formula  case  method  remark  energy relative to the bulk β (C2/m) phase and free H2O at 0 K [meV per cation]
(010)-oriented freestanding β-Ga2O3 (C2/m) film 10 cation layers thick  indexed with a = 12.2 Å, b = 3.0 Å, c = 5.8 Å, coverage of 10 H2O per 69 Å² on each surface  r2SCAN on r2SCAN+rVV10 geometries  not checked against measurements  -211.1